First-principles data

Task: estimate the r2SCAN+rVV10 result for Pm-3m HfRu(100) on Fm-3m SrO(100).
Answer: shortest distance across 2.35 Å and interface dipole 2.38 eV

Q: What does r2SCAN+rVV10 give for C2/m Hf2Te(001) on Fm-3m Rh(100)?
A: The work of separation is 3.05 J/m², the shortest distance across is 2.42 Å and the contact potential is -1.71 eV.